Calculated properties

amorphous SiO₂ with 4.1 OH/nm², tricarbonyl(1,3-cyclohexadiene)ruthenium adsorbed on a full inhibitor layer of (dimethylamino)trimethylsilane (bound by SiMe3(NMe2) + H* → SiC3H9* + C2H7N; 2.8 per nm²), less one molecule per cell,, 1.45 nm² surface unit cell by transition-state theory on r2SCAN+rVV10 (remark: not checked against measurements; one patch of a glass that a learned potential made; the slab has a lower form; with estimated vibrations) → Arrhenius activation energy of molecular desorption (250 °C) 0.57 eV, log10 of the prefactor of molecular desorption in s⁻¹ (250 °C) 18.1, log10 of the rate constant of molecular desorption in s⁻¹ (150 °C) 11.2, log10 of the rate constant of molecular desorption in s⁻¹ (250 °C) 12.5
a-Si₃N₄ slab terminated by NH₂ (4.3 nm⁻²) and NH (4.3 nm⁻²), Mo(C6H6)2 adsorbed on a full inhibitor layer of acetic acid (bound by AcOH + NH2* → C2H3O2* + NH3; 4.3 per nm²), less one molecule per cell,, 1.16 nm² surface unit cell by transition-state theory on HSE06-D3(BJ)//r2SCAN+rVV10 (remark: not checked against measurements; a structure isn't fully relaxed; one patch of a glass that a learned potential made; the slab has a lower form; with estimated vibrations) → Arrhenius activation energy of molecular desorption (250 °C) 0.74 eV, log10 of the rate constant of molecular desorption in s⁻¹ (150 °C) 7.6, log10 of the rate constant of molecular desorption in s⁻¹ (250 °C) 9.3, log10 of the rate constant of molecular desorption in s⁻¹ (350 °C) 10.4